wurtzite AlN (space group P63mc), Li on Al's site by DFT-HSE06 => lower limit of the stable charge states -2 e
YAl3N4 (space group Cm), Sn on Al's site, an ordered alloy, on the 2a site with 4 N neighbours at a mean 1.96 Å by DD-RSH-CAM (remark: a charge may not be stable; a further charge may be stable; this method missed its lab check) => lower limit of the stable charge states -3 e
beta-Ga2O3 (space group C2/m), Pt on Ga's site, on the 4i site with 6 O neighbours at a mean 2.00 Å by r2SCAN with HSE06 band edges (remark: a further charge may be stable) => lower limit of the stable charge states 0.00 e
2H-molybdenum diselenide, F-on-Se substitution by r2SCAN+rVV10 with HSE06 band edges (remark: a charge may not be stable; this method missed its lab check) => lower limit of the stable charge states -1 e
α-Al2O3 (space group R-3c), interstitial Ta by r2SCAN with HSE06 band edges (remark: a lower state may be missing; a charge may not be stable) => lower limit of the stable charge states -3 e
zinc-blende cadmium sulfide, P interstitial defect by DFT-HSE06 (remark: a lower state may be missing; a further charge may be stable; the guest may have taken a host atom's site; this method missed its lab check) => lower limit of the stable charge states -1 e
sellaite (magnesium fluoride), O-on-F substitution by DFT-HSE06 (remark: not checked against measurements) => lower limit of the stable charge states -1 e
silicon carbodiimide nitride (space group #41), H-on-N substitution, 8b site, CN = 1 (C), d_avg = 1.21 Å by DFT-HSE06 (remark: a further charge may be stable; the carriers may be the host's own; a charge may not be stable) => lower limit of the stable charge states -2 e
bixbyite In2O3 (space group Ia-3), Se on O's site by DFT-HSE06 (remark: a further charge may be stable) => lower limit of the stable charge states 0.00 e
cubic scandium oxide, P interstitial defect by DFT-HSE06 (remark: a lower state may be missing; the guest may have taken a host atom's site; this method missed its lab check) => lower limit of the stable charge states -3 e
rock-salt magnesium oxide, C-on-O substitution by DFT-HSE06 (remark: a further charge may be stable) => lower limit of the stable charge states -2 e
ordered Ge0.25Si0.75 (space group #115), Au interstitial defect, alloy with ordered site occupancies by r2SCAN with HSE06 band edges (remark: a lower state may be missing; a charge may not be stable; this method missed its lab check) => lower limit of the stable charge states -1 e
ordered In0.125Al0.875N (space group #8), Y-on-In substitution, alloy with ordered site occupancies by DD-RSH-CAM => lower limit of the stable charge states 0.00 e
ZnInGaO4 (space group R3m), Cr on Ga's site by DFT-HSE06 (remark: this method missed its lab check) => lower limit of the stable charge states 0.00 e
2H-tungsten disulfide (space group #194), K-on-W substitution by r2SCAN+rVV10 with HSE06 band edges (remark: a charge may not be stable; a lower state may be missing) => lower limit of the stable charge states -3 e
α-silicon nitride, Cr-on-Si substitution, Wyckoff position 6c, coordinated by 4 N at an average distance of 1.74 Å by r2SCAN with HSE06 band edges (remark: a lower state may be missing; this method missed its lab check) => lower limit of the stable charge states -2 e
ScAl7N8 (space group Cm), Mo on Al's site, an ordered alloy, on the 2a site with 4 N neighbours at a mean 1.91 Å by r2SCAN with HSE06 band edges (remark: a charge may not be stable) => lower limit of the stable charge states -2 e
2H-molybdenum disulfide (space group #194), Ba-on-Mo substitution by DFT-HSE06 (remark: a charge may not be stable; the carriers may be the host's own; a further charge may be stable) => lower limit of the stable charge states -2 e
hexagonal gallium nitride, Fe-on-Ga substitution by DD-RSH-CAM (remark: this method missed its lab check) => lower limit of the stable charge states -1 e
hexagonal lanthanum oxide, Nb-on-La substitution by DFT-HSE06 (remark: a charge may not be stable; a further charge may be stable) => lower limit of the stable charge states -2 e
zinc-blende indium phosphide, Ti interstitial defect by DFT-HSE06 (remark: a lower state may be missing; a further charge may be stable; this method missed its lab check) => lower limit of the stable charge states 0.00 e
α-tellurium dioxide (space group #92), Ga-on-Te substitution by r2SCAN with HSE06 band edges (remark: a lower state may be missing; a further charge may be stable; the carriers may be the host's own; a charge may not be stable) => lower limit of the stable charge states -3 e
2H-tungsten diselenide (space group #194), Pt-on-W substitution by DFT-HSE06 (remark: a charge may not be stable) => lower limit of the stable charge states -2 e
ordered Ga0.125Al0.875N (space group #8), Zr-on-Al substitution, ordered alloy, Wyckoff position 4b, coordinated by 4 N at an average distance of 1.89 Å by DFT-HSE06 (remark: a charge may not be stable; a lower state may be missing; a further charge may be stable; this method missed its lab check) => lower limit of the stable charge states -2 e
diamond-cubic germanium (space group #227), K at a substitutional site by DD-RSH-CAM (remark: a further charge may be stable; a charge may not be stable; this method missed its lab check) => lower limit of the stable charge states -3 e
ZrO2 (space group P42/nmc), interstitial Si by DD-RSH-CAM (remark: a further charge may be stable; a lower state may be missing; the guest may have taken a host atom's site; this method missed its lab check) => lower limit of the stable charge states 0.00 e
zinc-blende GaSb (space group F-43m), H on Sb's site by DFT-HSE06 (remark: a further charge may be stable) => lower limit of the stable charge states -2 e
diamond cubic Si (space group Fd-3m), Mn on Si's site by DD-RSH-CAM (remark: this method missed its lab check) => lower limit of the stable charge states -1 e
anatase titanium dioxide (space group #141), Pt interstitial defect by r2SCAN with HSE06 band edges (remark: a lower state may be missing; a further charge may be stable) => lower limit of the stable charge states 2 e
zinc-blende gallium phosphide, Fe-on-Ga substitution by DFT-HSE06 (remark: a charge may not be stable; this method missed its lab check) => lower limit of the stable charge states -2 e
HfSiO4 (space group I41/amd), Al on Si's site by DD-RSH-CAM (remark: a lower state may be missing; a further charge may be stable; this method missed its lab check) => lower limit of the stable charge states -1 e
bixbyite yttrium oxide, Pd interstitial defect by DFT-HSE06 (remark: a further charge may be stable; a lower state may be missing; a charge may not be stable; the carriers may be the host's own; this method missed its lab check) => lower limit of the stable charge states -3 e